Computed values

InGaZnO4 (amorphous, low density, 5.24 g/cm³), Zn atom (bonded to 4 O at 1.96 to 2.01 Å), quenched sample no. 8, free of defects by HSE06 on r2SCAN geometries (remark: such values missed their lab check; a learned potential made the glass) => ⁶⁷Zn quadrupole coupling constant (C_Q) 23.2 MHz
amorphous In-Ga-Zn oxide (In:Ga:Zn = 1:3:6), Zn atom (bonded to 4 O; 3.20 Å from the defect) at interstitial H (charge -1; as H on metal; nearest metals Ga at 1.6 Å, Zn at 2.1 Å, In at 2.7 Å, Zn at 3.2 Å and Ga at 3.3 Å) by LAK on r2SCAN geometries (remark: such values missed their lab check; a learned potential made the glass; usually not the lowest form at this charge; includes a lasting rearrangement of the glass; the sign means little, as η is near 1) => ⁶⁷Zn quadrupole coupling constant (C_Q) -20.1 MHz
amorphous mixed oxide of indium, gallium and zinc in the atomic proportions 1:1:2, Zn atom (bonded to 4 O at 1.88 to 2.06 Å), quenched sample no. 1, free of defects by DFT-r2SCAN (remark: such values missed their lab check; a learned potential made the glass) => ⁶⁷Zn quadrupole coupling constant (C_Q) 23.5 MHz, η (EFG) 0.80
amorphous In-Zn oxide (In:Zn = 1:1), Zn atom (bonded to 4 O at 1.89 to 2.08 Å) (the lower in coupling of 2 such), defect-free, quenched sample 2 by DFT-r2SCAN (remark: such values missed their lab check; a learned potential made the glass) => ⁶⁷Zn quadrupole coupling constant (C_Q) -24.4 MHz, η (EFG) 0.19